Simulation summary

* 4H-SiC, Cd dopant on a Si site, 4H polytype, charge +1, spin 3/2, on the hexagonal site of Si, about C3v symmetry, nucleus: Si with 4 C at 1.86 to 1.88 Å, 1.86 Å from the atom with the most spin, mean of 3 alike, the lower in isotropic coupling's size of 2 such: r2SCAN on HSE06 geometries (remark: the isotropic part lacks core polarization) ²⁹Si isotropic hyperfine coupling constant 6.52 MHz, b(²⁹Si) (A∥ = a + 2b) -0.26 MHz
* diamond cubic Si (space group Fd3̄m), substitutional Bi impurity complexed with a substitutional Se impurity, charge 0, spin 1/2, about C3v symmetry, nucleus: Si with 3 Si at 2.33 to 2.34 Å and 1 Se at 2.44 Å, with the most spin, mean of 3 alike: DD-PBE0 on HSE06 geometries (remark: probably depends on the cell's size; the isotropic part lacks core polarization) ²⁹Si isotropic hyperfine coupling constant -16.0 MHz, b(²⁹Si) (A∥ = a + 2b) -10.9 MHz